Computed values

Formula & Case & Theory & Remark & Result \\
\hline
amorphous InGaZnO$_{4}$ quenched at 3 K/ps & O atom (bonded to 1 In and 2 Ga; to 2 Ga and 1 Zn without the defect; 1.94 Å from the defect) at an O vacancy (charge +2; the missing O was bonded to 2 Ga and 2 Zn; nearest metals Ga at 2.1 Å, Zn at 2.2 Å, Zn at 2.3 Å, Ga at 2.3 Å and In at 3.4 Å) & r2SCAN & such values missed their lab check; a learned potential made the glass; the sign means little, as η is near 1 & quadrupole coupling C_Q of ¹⁷O 3.91 MHz; field-gradient asymmetry η 0.91 \\
amorphous In-Ga-Zn-O (In:Ga:Zn = 1:1:2) & O atom (bonded to 1 In and 3 Zn; 3.79 Å from the defect) at interstitial H (charge -1; as a hydroxyl; nearest metals Zn at 2.3 Å, Zn at 2.4 Å, In at 2.5 Å, Zn at 2.8 Å and Zn at 3.1 Å) & LAK on r2SCAN geometries & such values missed their lab check; a learned potential made the glass; metals trap two of the electrons, and in HSE06 such forms are almost never as stable as charge +1 & quadrupole coupling C_Q of ¹⁷O 1.59 MHz \\
amorphous In-Ga-Zn-O (In:Ga:Zn = 5:1:3) & O atom (bonded to 2 In and 1 Zn; to 2 In and 2 Zn without the defect; 2.80 Å from the defect) at an O vacancy holding one H (charge +1; as H on metal; the missing O was bonded to 3 In and 1 Zn; nearest metals Zn at 1.8 Å, In at 2.2 Å, In at 2.3 Å, In at 2.5 Å and In at 3.6 Å) & r2SCAN & such values missed their lab check; a learned potential made the glass & quadrupole coupling C_Q of ¹⁷O 4.99 MHz; field-gradient asymmetry η 0.85 \\
a-InGaO (In:Ga = 1:5) & O atom (bonded to 3 Ga; 3.67 Å from the defect) at an O vacancy holding one H (charge -1; as H on metal; the missing O was bonded to 3 Ga; nearest metals Ga at 1.8 Å, Ga at 1.9 Å, Ga at 2.2 Å, Ga at 3.3 Å and Ga at 3.9 Å) & r2SCAN & such values missed their lab check; a learned potential made the glass; metals trap two of the electrons, and in HSE06 such forms are almost never as stable as charge +1 & quadrupole coupling C_Q of ¹⁷O 4.94 MHz; field-gradient asymmetry η 0.03 \\
amorphous In-Ga-Zn-O (In:Ga:Zn = 4:2:3) & O atom (bonded to 2 In and 2 Ga at 1.89 to 2.42 Å), defect-free, melt-quenched sample 4 & r2SCAN with semicore states & such values missed their lab check; a learned potential made the glass & quadrupole coupling C_Q of ¹⁷O -2.11 MHz \\
amorphous In-Ga-Zn-O (In:Ga:Zn = 2:1:1) & O atom (bonded to 2 In and 1 Ga; 3.27 Å from the defect) at interstitial H (charge -1; as a hydroxyl; nearest metals Ga at 2.4 Å, Zn at 2.5 Å, In at 2.6 Å, Zn at 2.7 Å and Ga at 3.1 Å) & LAK on r2SCAN geometries & such values missed their lab check; a learned potential made the glass; metals trap two of the electrons, and in HSE06 such forms are almost never as stable as charge +1; includes a lasting rearrangement of the glass & quadrupole coupling C_Q of ¹⁷O 4.12 MHz \\
amorphous In-Ga-Zn-O (In:Ga:Zn = 2:3:1) & O atom (bonded to 1 In, 1 Ga and 1 Zn at 1.80 to 2.15 Å), defect-free, melt-quenched sample 1 & HSE06 on r2SCAN geometries & such values missed their lab check; a learned potential made the glass & quadrupole coupling C_Q of ¹⁷O 4.03 MHz \\
amorphous Ga2O3 & O atom (bonded to 3 Ga; 2.66 Å from the defect) at interstitial H (charge -1; as H on metal; nearest metals Ga at 1.5 Å, Ga at 2.9 Å, Ga at 2.9 Å, Ga at 3.0 Å and Ga at 3.0 Å) & r2SCAN & such values missed their lab check; a learned potential made the glass; usually not the lowest form at this charge; includes a lasting rearrangement of the glass & quadrupole coupling C_Q of ¹⁷O -5.17 MHz; field-gradient asymmetry η 0.76 \\
amorphous In-Ga-Zn oxide (In:Ga:Zn = 1:2:1) & O atom (bonded to 2 In and 1 Ga; 3.58 Å from the defect) at an O vacancy holding one H (charge -1; as H on metal; the missing O was bonded to 1 In and 2 Ga; nearest metals In at 1.6 Å, Ga at 1.7 Å, Ga at 2.0 Å, Zn at 3.4 Å and In at 3.8 Å) & HSE06 on r2SCAN geometries & such values missed their lab check; a learned potential made the glass; metals trap two of the electrons, and in HSE06 such forms are almost never as stable as charge +1 & quadrupole coupling C_Q of ¹⁷O 5.24 MHz \\
a-InZnO (In:Zn = 1:1) & O atom (bonded to 1 In and 3 Zn at 1.95 to 2.15 Å), defect-free, melt-quenched sample 3 & LAK on r2SCAN geometries & such values missed their lab check; a learned potential made the glass & quadrupole coupling C_Q of ¹⁷O 2.80 MHz \\
amorphous In-Ga-Zn-O (In:Ga:Zn = 2:1:2) & O atom (bonded to 3 In; 2.78 Å from the defect) at interstitial H (charge -1; as a hydroxyl; nearest metals Zn at 2.4 Å, Ga at 2.5 Å, Ga at 2.6 Å, In at 2.8 Å and Ga at 2.8 Å) & HSE06 on r2SCAN geometries & such values missed their lab check; a learned potential made the glass; the structure isn't a minimum in HSE06; it may ionize in a larger cell; metals trap two of the electrons, and in HSE06 such forms are almost never as stable as charge +1; includes a lasting rearrangement of the glass & quadrupole coupling C_Q of ¹⁷O 5.55 MHz \\
a-GaZnO (Ga:Zn = 5:1) & O atom (bonded to 2 Ga and 1 Zn; 2.77 Å from the defect) at an O vacancy (charge 0; the missing O was bonded to 2 Ga and 2 Zn; nearest metals Zn at 1.6 Å, Ga at 1.6 Å, Zn at 2.2 Å, Ga at 2.3 Å and Ga at 3.2 Å) & HSE06 on r2SCAN geometries & such values missed their lab check; a learned potential made the glass & quadrupole coupling C_Q of ¹⁷O 5.82 MHz \\
amorphous Ga-Zn oxide (Ga:Zn = 1:2) & O atom (bonded to 2 Ga and 1 Zn at 1.87 to 2.04 Å), defect-free, quenched sample 2 & LAK on r2SCAN geometries & such values missed their lab check; a learned potential made the glass & quadrupole coupling C_Q of ¹⁷O 4.89 MHz \\
amorphous In-Ga-Zn-O (In:Ga:Zn = 10:1:1) & O atom (bonded to 3 In and 1 Ga at 1.90 to 2.27 Å), defect-free, melt-quenched sample 3 & LAK on r2SCAN geometries & such values missed their lab check; a learned potential made the glass & quadrupole coupling C_Q of ¹⁷O -2.56 MHz \\
a-GaZnO (Ga:Zn = 1:5) & O atom (bonded to 2 Ga and 2 Zn; 3.08 Å from the defect) at an O vacancy holding one H (charge +1; as H on metal; the missing O was bonded to 1 Ga and 3 Zn; nearest metals Zn at 1.5 Å, Zn at 2.1 Å, Zn at 2.1 Å, Ga at 2.4 Å and Zn at 3.4 Å) & LAK on r2SCAN geometries & such values missed their lab check; a learned potential made the glass; the sign means little, as η is near 1 & quadrupole coupling C_Q of ¹⁷O -2.43 MHz \\
amorphous In-Ga-Zn oxide (In:Ga:Zn = 2:1:3) & O atom (bonded to 1 In, 1 Ga and 2 Zn; 2.64 Å from the defect) at an O vacancy holding two H (charge +2; as one H on metal and a hydroxyl; the missing O was bonded to 1 In and 3 Zn; nearest metals Zn at 1.7 Å, Zn at 2.2 Å, Zn at 2.2 Å, In at 2.5 Å and Zn at 3.0 Å) & LAK on r2SCAN geometries & such values missed their lab check; a learned potential made the glass & quadrupole coupling C_Q of ¹⁷O 3.14 MHz \\
amorphous In-Ga-Zn oxide (In:Ga:Zn = 2:2:1) & O atom (bonded to 3 In and 1 Ga at 1.88 to 2.43 Å), defect-free, quenched sample 7 & LAK on r2SCAN geometries & such values missed their lab check; a learned potential made the glass & quadrupole coupling C_Q of ¹⁷O -3.12 MHz \\
a-InZnO (In:Zn = 2:1) & O atom (bonded to 3 In; 2.72 Å from the defect) at an O vacancy (charge 0; the missing O was bonded to 3 In and 1 Zn; nearest metals In at 1.7 Å, Zn at 1.8 Å, In at 2.2 Å, In at 3.0 Å and In at 3.3 Å) & LAK on r2SCAN geometries & such values missed their lab check; a learned potential made the glass; it may ionize in a larger cell & quadrupole coupling C_Q of ¹⁷O 3.03 MHz \\
a-GaZnO (Ga:Zn = 2:1) & O atom (bonded to 2 Ga and 2 Zn; 2.77 Å from the defect) at an O vacancy (charge 0; the missing O was bonded to 1 Ga and 2 Zn; nearest metals Zn at 1.3 Å, Ga at 1.8 Å, Zn at 2.8 Å, Ga at 3.0 Å and Zn at 3.1 Å) & HSE06 on r2SCAN geometries & such values missed their lab check; a learned potential made the glass; includes a lasting rearrangement of the glass & quadrupole coupling C_Q of ¹⁷O 3.73 MHz \\
amorphous In-Ga-Zn oxide (In:Ga:Zn = 4:1:1) & O atom (bonded to 4 In; 2.80 Å from the defect) at interstitial H (charge -1; as a hydroxyl; nearest metals Ga at 2.4 Å, In at 2.6 Å, In at 2.7 Å, In at 2.8 Å and In at 3.2 Å) & r2SCAN & such values missed their lab check; a learned potential made the glass; metals trap two of the electrons, and in HSE06 such forms are almost never as stable as charge +1; includes a lasting rearrangement of the glass & quadrupole coupling C_Q of ¹⁷O -2.68 MHz; field-gradient asymmetry η 0.43 \\
a-InGaO (In:Ga = 1:1) & O atom (bonded to 1 In and 2 Ga; 3.58 Å from the defect) at interstitial H (charge +1; as a hydroxyl; nearest metals In at 2.7 Å, In at 2.7 Å, Ga at 2.8 Å, In at 2.8 Å and In at 2.9 Å) & HSE06 on r2SCAN geometries & such values missed their lab check; a learned potential made the glass; includes a lasting rearrangement of the glass & quadrupole coupling C_Q of ¹⁷O 5.62 MHz \\
amorphous In-Ga-Zn oxide (In:Ga:Zn = 3:1:2) & O atom (bonded to 3 In and 1 Zn; 2.99 Å from the defect) at an O vacancy holding one H (charge -1; as H on metal; the missing O was bonded to 2 In, 1 Ga and 1 Zn; nearest metals Ga at 1.9 Å, Zn at 1.9 Å, In at 2.1 Å, In at 2.3 Å and In at 3.7 Å) & HSE06 on r2SCAN geometries & such values missed their lab check; a learned potential made the glass; metals trap two of the electrons, and in HSE06 such forms are almost never as stable as charge +1 & quadrupole coupling C_Q of ¹⁷O 2.10 MHz \\
amorphous In-Ga-Zn-O (In:Ga:Zn = 1:3:2) & O atom (bonded to 3 Ga; 2.72 Å from the defect) at interstitial H (charge +1; as a hydroxyl; nearest metals Ga at 2.3 Å, Zn at 2.4 Å, Ga at 3.3 Å, Zn at 3.3 Å and Zn at 3.4 Å) & LAK on r2SCAN geometries & such values missed their lab check; a learned potential made the glass & quadrupole coupling C_Q of ¹⁷O 5.31 MHz \\
amorphous In-Ga-Zn-O (In:Ga:Zn = 3:2:1) & O atom (bonded to 1 In, 1 Ga and 2 Zn at 2.04 to 2.24 Å), defect-free, melt-quenched sample 2 & LAK on r2SCAN geometries & such values missed their lab check; a learned potential made the glass & quadrupole coupling C_Q of ¹⁷O -1.08 MHz \\